Within r2SCAN meta-GGA, Sc4Ru2PdZn (R-3m) is found to have an interband ε_2 at 3 eV of 12 and an interband ε_2 at 5 eV of 9.6. Within r2SCAN+rVV10, Y6WTe2 (P-62m) is found to have an interband ε_2 at 3 eV of 9.3 and an interband ε_2 at 5 eV of 8.3. Sc2SbS (Pnma) was studied in r2SCAN meta-GGA, where its interband ε_2 at 0.5 eV equals 27, its interband ε_2 at 0.75 eV equals 20, its interband ε_2 at 1 eV equals 15, its interband ε_2 at 1.25 eV equals 13, its interband ε_2 at 1.5 eV equals 11 and its interband ε_2 at 2 eV equals 8.1. Zr4PdC2 (Cmcm) was studied in r2SCAN meta-GGA, where its interband ε_2 at 3 eV equals 12 and its interband ε_2 at 5 eV equals 10. Nb5Ge3 (P6_3/mcm) was studied in r2SCAN meta-GGA, where its interband ε_2 at 3 eV equals 17 and its interband ε_2 at 5 eV equals 13. Within r2SCAN meta-GGA, Sc6MnP2 (P-62m) is found to have an interband ε_2 at 3 eV of 9.3 and an interband ε_2 at 5 eV of 8.6. MgIn6Sn (P4/mmm) was studied in r2SCAN meta-GGA, where its interband ε_2 at 3 eV equals 4.5 and its interband ε_2 at 5 eV equals 0.91. Within r2SCAN meta-GGA, ZrNb4 (C2/m) is found to have an interband ε_2 at 3 eV of 17 and an interband ε_2 at 5 eV of 17. Within r2SCAN meta-GGA, CoNiZn2 (Cmmm) is found to have an interband ε_2 at 0.5 eV of 29, an interband ε_2 at 0.75 eV of 31, an interband ε_2 at 1 eV of 33, an interband ε_2 at 1.25 eV of 32, an interband ε_2 at 1.5 eV of 28 and an interband ε_2 at 2 eV of 20. Ru2Ir (Pnma) was studied in r2SCAN meta-GGA, where its interband ε_2 at 0.5 eV equals 63, its interband ε_2 at 0.75 eV equals 49, its interband ε_2 at 1 eV equals 40, its interband ε_2 at 1.25 eV equals 35, its interband ε_2 at 1.5 eV equals 40 and its interband ε_2 at 2 eV equals 46. Ba3Pd2Ag (R-3c) was studied in r2SCAN meta-GGA, where its interband ε_2 at 0.5 eV equals 17, its interband ε_2 at 0.75 eV equals 18, its interband ε_2 at 1 eV equals 21, its interband ε_2 at 1.25 eV equals 13, its interband ε_2 at 1.5 eV equals 13 and its interband ε_2 at 2 eV equals 7.7. Within r2SCAN meta-GGA, Ca3Ag2Ge4 (C2/m) is found to have an interband ε_2 at 0.5 eV of 35, an interband ε_2 at 0.75 eV of 19, an interband ε_2 at 1 eV of 17, an interband ε_2 at 1.25 eV of 15, an interband ε_2 at 1.5 eV of 17 and an interband ε_2 at 2 eV of 13. L21 Pd2TiIn was studied in r2SCAN meta-GGA, where its interband ε_2 at 3 eV equals 12 and its interband ε_2 at 5 eV equals 7.3. Within r2SCAN+rVV10, SrLa4Te5 (I4/mmm) is found to have an interband ε_2 at 0.5 eV of 22, an interband ε_2 at 0.75 eV of 5.9, an interband ε_2 at 1 eV of 3.2, an interband ε_2 at 1.25 eV of 2.2, an interband ε_2 at 1.5 eV of 2.5 and an interband ε_2 at 2 eV of 3.2. Y6InGe2Se3 (C2/m) was studied in r2SCAN+rVV10, where its interband ε_2 at 0.5 eV equals 34, its interband ε_2 at 0.75 eV equals 23, its interband ε_2 at 1 eV equals 19, its interband ε_2 at 1.25 eV equals 17, its interband ε_2 at 1.5 eV equals 12 and its interband ε_2 at 2 eV equals 10. Within r2SCAN meta-GGA, Ga2Sn (P6_3/mmc) is found to have an interband ε_2 at 3 eV of 4.1 and an interband ε_2 at 5 eV of 0.96. La2ScS3 (P-3m1) was studied in r2SCAN meta-GGA, where its interband ε_2 at 0.5 eV equals 42, its interband ε_2 at 0.75 eV equals 9.2, its interband ε_2 at 1 eV equals 4.0, its interband ε_2 at 1.25 eV equals 2.7, its interband ε_2 at 1.5 eV equals 2.5 and its interband ε_2 at 2 eV equals 2.2. SrRuSn2 (P21/m) was studied in r2SCAN meta-GGA, where its interband ε_2 at 0.5 eV equals 43, its interband ε_2 at 0.75 eV equals 28, its interband ε_2 at 1 eV equals 21, its interband ε_2 at 1.25 eV equals 20, its interband ε_2 at 1.5 eV equals 18 and its interband ε_2 at 2 eV equals 16. MgNiAs (P4/nmm) was studied in r2SCAN meta-GGA, where its interband ε_2 at 3 eV equals 9.6 and its interband ε_2 at 5 eV equals 7.5. Within r2SCAN meta-GGA, HfZnGaAl (Pmmm) is found to have an interband ε_2 at 3 eV of 23 and an interband ε_2 at 5 eV of 12. Y2TiRuSi2 (P-4m2) was studied in r2SCAN meta-GGA, where its interband ε_2 at 0.5 eV equals 45, its interband ε_2 at 0.75 eV equals 32, its interband ε_2 at 1 eV equals 25, its interband ε_2 at 1.25 eV equals 25, its interband ε_2 at 1.5 eV equals 24 and its interband ε_2 at 2 eV equals 17. Ir2PtZn4 (Cmmm) was studied in r2SCAN meta-GGA, where its interband ε_2 at 3 eV equals 12 and its interband ε_2 at 5 eV equals 5.8. Within r2SCAN meta-GGA, Ca6Pd5 (Immm) is found to have an interband ε_2 at 3 eV of 4.5 and an interband ε_2 at 5 eV of 3.8. Within r2SCAN meta-GGA, WMoPt3 (C2/m) is found to have an interband ε_2 at 3 eV of 24 and an interband ε_2 at 5 eV of 11.